Calculated properties

a-In–Ga–Zn–O with cation ratio In:Ga:Zn = 3:2:1, Ga atom (bonded to 4 O at 1.82 to 1.87 Å) (the higher in coupling of 2 such), defect-free, melt-quenched sample 6 / r2SCAN (remark: such values missed their lab check; a learned potential made the glass) / quadrupole coupling C_Q of ⁷¹Ga: 19.8 MHz / field-gradient asymmetry η: 0.36
amorphous Ga-Zn oxide (Ga:Zn = 5:1), Ga atom (with a share of the trapped electrons; neighbours O at 1.91, 1.91 and 2.05 Å; nearest metal Ga at 2.47 Å; 2.55 Å from the defect) at interstitial H (charge -1; as a hydroxyl; nearest metals Ga at 2.3 Å, Zn at 2.4 Å, Ga at 2.6 Å, Ga at 3.1 Å and Zn at 3.2 Å) / LAK on r2SCAN geometries (remark: such values missed their lab check; a learned potential made the glass; metals trap two of the electrons) / quadrupole coupling C_Q of ⁷¹Ga: -33.3 MHz / field-gradient asymmetry η: 0.37
amorphous In-Ga oxide (In:Ga = 1:5), Ga atom (bonded to 4 O; 2.66 Å from the defect) at an O vacancy holding two H (charge +2; as one H on metal and a hydroxyl; the missing O was bonded to 3 Ga; nearest metals Ga at 1.9 Å, Ga at 1.9 Å, Ga at 3.1 Å, Ga at 3.8 Å and Ga at 3.9 Å) / r2SCAN (remark: such values missed their lab check; a learned potential made the glass) / quadrupole coupling C_Q of ⁷¹Ga: 16.3 MHz / field-gradient asymmetry η: 0.75
amorphous Ga-Zn mixed oxide with a molar Ga-to-Zn ratio of 1:2, Ga atom (bonded to 4 O; 3.79 Å from the defect) at an O vacancy with one H 4.0 Å away (charge -1; as H on metal; the missing O was bonded to 1 Ga and 2 Zn; the metals nearest to the vacant site are Zn at 1.4 Å, Zn at 1.7 Å, Ga at 2.1 Å, Ga at 3.1 Å and Zn at 3.2 Å) / LAK on r2SCAN geometries (remark: such values missed their lab check; a learned potential made the glass; metals trap two of the electrons, and in HSE06 such forms are almost never as stable as charge +1) / quadrupole coupling C_Q of ⁷¹Ga: -18.7 MHz
amorphous In-Ga mixed oxide with a molar In-to-Ga ratio of 2:1, Ga atom (bonded to 4 O; 3.19 Å from the defect) at interstitial H (charge -1; as a hydroxyl; nearest metals Ga at 2.4 Å, In at 2.7 Å, In at 2.8 Å, Ga at 2.8 Å and In at 3.0 Å) / r2SCAN (remark: such values missed their lab check; a learned potential made the glass; it may ionize in a larger cell; metals trap two of the electrons, and in HSE06 such forms are almost never as stable as charge +1) / quadrupole coupling C_Q of ⁷¹Ga: -21.3 MHz / field-gradient asymmetry η: 0.66
amorphous Ga₂O₃, Ga atom (bonded to 4 O; 3.27 Å from the defect) at an O vacancy (charge 0; the missing O was bonded to 3 Ga; nearest metals Ga at 1.6 Å, Ga at 1.8 Å, Ga at 2.1 Å, Ga at 3.1 Å and Ga at 3.3 Å) / r2SCAN (remark: such values missed their lab check; a learned potential made the glass) / quadrupole coupling C_Q of ⁷¹Ga: 18.1 MHz / field-gradient asymmetry η: 0.86
amorphous Ga-Zn oxide (Ga:Zn = 1:1), Ga atom (with a share of the trapped electrons; neighbours O at 1.85, 1.87 and 1.89 Å; nearest metal Ga at 2.46 Å; 1.64 Å from the defect) at an O vacancy with one H 2.2 Å away (charge -1; as H on metal; the missing O was bonded to 2 Ga and 2 Zn; the metals nearest to the vacant site are Ga at 1.4 Å, Ga at 1.6 Å, Zn at 2.1 Å, Zn at 2.6 Å and Zn at 2.7 Å) / r2SCAN (remark: such values missed their lab check; a learned potential made the glass; metals trap two of the electrons; the sign means little, as η is near 1) / quadrupole coupling C_Q of ⁷¹Ga: 19.8 MHz / field-gradient asymmetry η: 0.90
a-In–Ga–Zn–O with cation ratio In:Ga:Zn = 2:1:3, Ga atom (bonded to 4 O; 3.94 Å from the defect) at interstitial H (charge -1; as H on metal; nearest metals Zn at 1.7 Å, Zn at 1.9 Å, Zn at 2.5 Å, Zn at 2.8 Å and Zn at 3.1 Å) / HSE06 on r2SCAN geometries (remark: such values missed their lab check; a learned potential made the glass; usually not the lowest form at this charge; includes a lasting rearrangement of the glass) / quadrupole coupling C_Q of ⁷¹Ga: 4.5 MHz
amorphous In-Ga-Zn oxide (In:Ga:Zn = 1:4:1), Ga atom (bonded to 4 O at 1.82 to 1.91 Å), defect-free, quenched sample 8 / HSE06 on r2SCAN geometries (remark: such values missed their lab check; a learned potential made the glass) / quadrupole coupling C_Q of ⁷¹Ga: 16.0 MHz
a-In–Ga–Zn–O with cation ratio In:Ga:Zn = 2:3:1, Ga atom (with a share of the trapped electrons; neighbours O at 1.86, 1.87 and 1.93 Å; nearest metal Ga at 2.47 Å; 1.64 Å from the defect) at an O vacancy holding one H (charge -1; as H on metal; the missing O was bonded to 1 In, 2 Ga and 1 Zn; nearest metals Ga at 1.6 Å, Ga at 1.8 Å, Zn at 2.5 Å, In at 2.8 Å and Ga at 3.3 Å) / LAK on r2SCAN geometries (remark: such values missed their lab check; a learned potential made the glass; metals trap two of the electrons, and in HSE06 such forms are almost never as stable as charge +1) / quadrupole coupling C_Q of ⁷¹Ga: 28.1 MHz / field-gradient asymmetry η: 0.15
amorphous In-Ga mixed oxide with a molar In-to-Ga ratio of 1:2, Ga atom (neighbours O at 1.81, 1.82 and 1.90 Å; H at 1.62 Å; nearest metal Ga at 3.15 Å; 1.62 Å from the defect) at an O vacancy holding one H (charge +1; as H on metal; the missing O was bonded to 2 In and 1 Ga; nearest metals Ga at 1.7 Å, In at 2.1 Å, In at 2.3 Å, Ga at 3.4 Å and Ga at 3.5 Å) / r2SCAN (remark: such values missed their lab check; a learned potential made the glass) / quadrupole coupling C_Q of ⁷¹Ga: 14.4 MHz / field-gradient asymmetry η: 0.85
amorphous In-Ga-Zn oxide (In:Ga:Zn = 3:1:1), Ga atom (bonded to 4 O; 3.94 Å from the defect) at interstitial H (charge +1; as a hydroxyl; nearest metals In at 2.6 Å, In at 2.6 Å, In at 2.6 Å, Ga at 2.7 Å and In at 2.8 Å) / LAK on r2SCAN geometries (remark: such values missed their lab check; a learned potential made the glass; includes a lasting rearrangement of the glass) / quadrupole coupling C_Q of ⁷¹Ga: -14.4 MHz